Crystal	System	Method	Si-As Wiberg bond order (bond to the leaving group)	Intrinsic atomic orbital charge on the central Si [e]	Intrinsic atomic orbital charge on the leaving As [e]
second intermediate in the aqueous oxidation of the Si-As bond of SiH2(OH)-AsH2 (a cluster model of arsenic-doped silicon) by H2O2 with HCl	3 further explicit waters, etchant at 1 mol/L, its parts already together, multistep oxidation; at this point: adduct	ωB97M-V/SMD//B3LYP-D4	0.95	0.92	-0.09
the third transition state in the aqueous cleavage of the Si-As bond of SiF3-AsH2 (a cluster model of arsenic-doped silicon) by HF	3 further explicit waters, etchant at 1 mol/L, associative path; at this point: Si-As breaks and H transfer	ωB97M-V/SMD//B3LYP-D4	0.66	1.82	-0.08